Formula	Space group	System	Theory	Remark	Result
the aqueous cleavage of the Si-O bond of Si(OH)2-O in the ring Si(OH)2O(SiH2O) (a cluster model of strained SiO2) by water	-	3 further explicit waters, in pure water, associative path	LC-ωPBE-D3(BJ)/SMD//B3LYP-D4	this method missed its lab check; the change with temperature is unreliable	decadic logarithm of the Eyring–Polanyi rate per bond in s⁻¹ at 80 °C in neat water 6.6; decadic logarithm of the Eyring–Polanyi rate per bond in s⁻¹ at 160 °C in neat water 6.0
clean ruthenium (0001) surface	-	reaction [C4H11O3P]* + Ru(chd)(CO)3 → [C4H11O3P]Ru(chd)(CO)2* + CO (Ru(chd)(CO)3 = tricarbonyl(1,3-cyclohexadiene)ruthenium) at a full inhibitor layer of butylphosphonic acid (bound by BuPO3H2 → PC4H10O3* + ½ H2; 5.7 per nm²), 1.57 nm² cell, gas at 10 Pa	transition-state theory on optB88-vdW//r2SCAN+rVV10	not checked against measurements; from a constrained structure, not a true saddle; the final products' energy is unknown; the reference layer relaxed to a lower form; with estimated vibrations	log10 of the net rate per site in s⁻¹ at 150 °C, ignoring competing reactions -88.2; log10 of the net rate per site in s⁻¹ at 250 °C, ignoring competing reactions -72.1; log10 of the net rate per site in s⁻¹ at 350 °C, ignoring competing reactions -61.1
HBr* on Al/Sc-terminated Al3Sc(111)	-	-	rev-vdW-DF2	some starts fell apart, so it may be short-lived	d_min(Br–Sc), adsorbate Br to surface Sc 2.93 Å; length of the Br–H bond in the adsorbed state 1.45 Å
bare, distorted (100) surface of cubic TaN	-	C atom (in C3H9Si; bonded to 3 H and Si; one of 3 alike) of reacted SiMe3(NMe2) (split into C3H9Si (on N) and C2H6N (on Ta)), coverage 0.65 per nm²	RPBE ΔSCF on r2SCAN+rVV10 geometries	its lab check passed, but had no case like this; the thin slab distorts; the surface is metastable, as it has a lower form; the slab is probably too thin, so it may be 0.4 eV off; other products may be lower	C 1s binding energy (referenced to the Fermi level, calibrated to one measured line) 285.07 eV
one Re atom on free-standing monolayer h-BN with a single B vacancy whose 3 rim atoms are replaced by O	-	at its deepest site	r2SCAN+rVV10	-	distance from the sheet's mid-plane 0.88 Å; QTAIM charge of Re 0.76 e; m_Hirshfeld(Re) 2.37 μB; M_tot 3 μB; closest Re–O distance 1.90 Å; closest Re–B distance 2.06 Å
Pca2_1 ZrO2:(La,Y) with 3.12% La and 3.12% Y on the cation sublattice and 1.56% charge-compensating V_O on the O sublattice	-	stress-free, one quasi-random Zr30LaYO63 cell, single domain, axis 1 the long one and 3 along the polarization as counted from fluorite	r2SCAN+rVV10	not checked against measurements	C11 357 GPa; C22 356 GPa; C33 354 GPa; C23 116 GPa; C13 108 GPa; C12 139 GPa
a vacancy of O at the 180° domain wall on (100) in polar orthorhombic (Pca21) Hf0.5Zr0.5O2	-	with the tetragonal pattern reversed and the polar layers in register, cations ordered in planes that alternate along c, charge +2, defect at (0.25, 0.75, 0.25) of the non-polar parent's cell, 3-fold O site, one defect per 51 Å² of wall, wall moving with oxygen crossing the cation plane	PBEsol on r2SCAN+rVV10 geometries	not checked against measurements; the wall slides freely from some places; the top may be too high, as the path runs back on itself; a well on the path isn't counted; uncorrected for its images' field, which can attract the wall	Ea for domain-wall motion past the defect (overall, easy direction) 1.160 eV; largest overall uphill energy for the domain wall to get past the defect, harder of the two directions 1.235 eV
clean tungsten (110) surface	-	reaction Hf(NMe2)4 → C8H23HfN4* + H* (by C-H scission; Hf(NMe2)4 = tetrakis(dimethylamido)hafnium) at a full inhibitor layer of trimethoxy(propyl)silane (bound by Si(nPr)(OMe)3 → SiC5H13O2* + CH2O* + ½ H2; 2.0 per nm²), less one molecule per cell,, 1.48 nm² cell, gas at 10 Pa	transition-state theory on optB88-vdW//r2SCAN+rVV10	not checked against measurements; the reference layer relaxed to a lower form; with estimated vibrations	Arrhenius activation energy Ea with the adsorbed state as initial state, T = 250 °C 0.46 eV; log10 of the surface reaction rate constant relative to the adsorbed state, k in s⁻¹, T = 250 °C 8.7; log10(k_−1/s⁻¹) for the reverse step at 250 °C 0.9; log10 of the probability of reaction per gas-surface collision at 250 °C 0.0
4H-silicon carbide	-	Pb_{C} defect, 4H polytype, hexagonal (h) C site, neutral, 1e20 defects/cm³	r2SCAN + T-matrix and Boltzmann transport	this method missed its lab check	average phonon-defect scattering rate at 2 THz due to force-constant changes only 0.12 ns⁻¹; average phonon-defect scattering rate at 3 THz due to force-constant changes only 0.65 ns⁻¹; average phonon-defect scattering rate at 4 THz due to force-constant changes only 2.3 ns⁻¹; average phonon-defect scattering rate at 6 THz due to force-constant changes only 20 ns⁻¹; average phonon-defect scattering rate at 8 THz due to force-constant changes only 190 ns⁻¹; average phonon-defect scattering rate at 12 THz due to force-constant changes only 100 ns⁻¹
amorphous Al2O3 with 7.2 OH per nm²	-	reaction [C6H5S]* + MoO2Cl2 → Cl* + [C6H5S]MoO2Cl at a full inhibitor layer of benzenethiol (bound by PhSH + OH* → C6H5S* + H2O; 2.7 per nm²), 1.11 nm² cell, gas at 10 Pa	transition-state theory on HSE06-D3(BJ)//r2SCAN+rVV10	not checked against measurements; one patch of a glass that a learned potential made; the slab has a lower form; with estimated vibrations	Arrhenius activation energy for desorption of the gaseous product at 400 °C 1.39 eV; 400 °C desorption rate constant of the gaseous product, as log10(k/s⁻¹) 7.9
bare Cu(111)	-	reaction SiH3(NiPr2) → C6H16NSi* + H* (by C-H scission; SiH3(NiPr2) = (diisopropylamino)silane) at a full inhibitor layer of aniline (bound by aniline → C6H6N* + ½ H2; 5.4 per nm²), less one molecule per cell,, 1.48 nm² cell	r2SCAN+rVV10	not checked against measurements	ΔE‡ relative to the separated reactants 2.16 eV; barrier height measured from the adsorbed state 2.55 eV; ETS(inhibited) − ETS(uninhibited), each at its best site 2.31 eV; ΔE, separated reactants → adsorbed products 1.86 eV
gas-phase ligand-exchange TS for GeCl4 + SiH(CH3)3 → GeHCl3 + SiCl(CH3)3	-	singlet path	ωB97X-D3(BJ)	-	distance between the Ge and Cl atoms of the bond being broken 2.42 Å; Mayer bond order of the scissile germanium–chlorine bond 0.58; distance between the Si and H atoms of the bond being broken 1.76 Å; Mayer bond order of the scissile silicon–hydrogen bond 0.34; interatomic distance R(Ge-H) of the incipient bond 1.60 Å; Mayer bond order of the forming Ge-H bond 0.55
amorphous In-Ga-Zn oxide (In:Ga:Zn = 3:1:1)	-	O atom (bonded to 2 In and 1 Ga; 3.04 Å from the defect) at an O vacancy holding one H (charge -1; as H on metal; the missing O was bonded to 2 In and 2 Zn; nearest metals Zn at 2.0 Å, In at 2.3 Å, In at 2.4 Å, Ga at 2.5 Å and Zn at 2.6 Å)	LAK on r2SCAN geometries	such values missed their lab check; a learned potential made the glass; it may ionize in a larger cell; metals trap two of the electrons, and in HSE06 such forms are almost never as stable as charge +1	C_Q(¹⁷O) 3.05 MHz
tetragonal BaTiO3	P4mm	B on Ba's site, with the pure elements as reservoirs	rev-vdW-DF2 with HSE06 band edges	the perfect host is probably unstable at 0 K; not checked against measurements	formation energy with the Fermi level at midgap 2.95 eV; favored charge state for the Fermi level at the gap center 1 e
gas-phase reaction BCl3 + HN(CH3)2 → BCl2N(CH3)2 + HCl	-	-	CCSD(T)//ωB97X-D3(BJ)	the same calculation in ωB97M-V missed its lab check on activation energies	activation enthalpy at 298 K relative to the separated reactants on the singlet surface -8.8 kJ/mol
neutral loss of AuCl2 from rearranged gaseous AuCl3⁺ yielding Cl⁺	-	-	ωB97M-V//ωB97X-D3(BJ)	not checked against measurements	D(0 K) 4.38 eV